DFT results

We ran LDA on the (11-20) surface of GeSiC2 (R3m) (9.5 Å film, hydrogen-capped) and found that its ionization potential (IP) is 4.95 eV.

We ran MACE-MPA-0 (machine-learned potential) on a neutral Ta vacancy in ScTaMo4 (F-43m) (24-atom cell, from the pure elements) and found that its ΔEf is 4.16 eV.